DFT results

[r²SCAN] Cl8K6Mn (space group Fm-3m) (remark: doubtful): electron effective mass m* = 7.32 m0